DFT results

InGaZnO4 in the amorphous phase, O atom (bonded to 3 In and 1 Zn; 3.67 Å from the defect) at an O vacancy (charge +2; the missing O was bonded to 3 In and 1 Zn; nearest metals In at 2.2 Å, Zn at 2.3 Å, In at 2.4 Å, In at 2.6 Å and Ga at 3.1 Å) by r²SCAN (remark: such values missed their lab check; a learned potential made the glass) => ¹⁷O quadrupolar coupling constant C_Q 2.88 MHz, quadrupolar asymmetry parameter ηQ 0.43